{"formula": "Li2Ta2SeTe3", "sg": "P3m1", "case": "at 2 GPa", "xc": "HSE06", "electron effective mass [m_e]": 0.40}
{"formula": "AgPO3", "sg": "R-3", "xc": "TASK", "electron effective mass [m_e]": 0.46}
{"formula": "triclinic AgLu2O6Sc", "sg": "P-1, #2", "xc": "r²SCAN", "electron effective mass [m_e]": 1.45}
{"formula": "AgCa2GaTe4", "sg": "I-42m", "xc": "r²SCAN", "electron effective mass [m_e]": 0.22}
{"formula": "tetragonal CuGe2Rb", "sg": "P4_2/mmc, #131", "xc": "r²SCAN", "remark": "doubtful: it relaxed to a cell whose proportions differ from the given one's by over 8%", "electron effective mass [m_e]": 0.18}
{"formula": "SrHgGeSe4", "sg": "Ama2", "case": "at 3 GPa", "xc": "r²SCAN", "electron effective mass [m_e]": 0.44}
{"formula": "NbFeSb", "sg": "P63mc", "xc": "r²SCAN", "remark": "doubtful: the gap is so narrow that the bands may be inverted", "electron effective mass [m_e]": 2.66}
{"formula": "monoclinic ordered Cs0.5Na0.5IO3", "sg": "Pm, #6", "xc": "r²SCAN", "electron effective mass [m_e]": 0.62}